Simulation summary

monoclinic K₃Cs₃H₄F₂ (C2, monoclinic) by r2SCAN (remark: doubtful) → harmonic average of the effective mass of holes over crystal directions 1.393 mₑ
W3ReS7Te (P3m1) by SOGGA (remark: doubtful: it includes the strain energy of another functional's geometry) → enthalpy of formation -0.63 eV atom⁻¹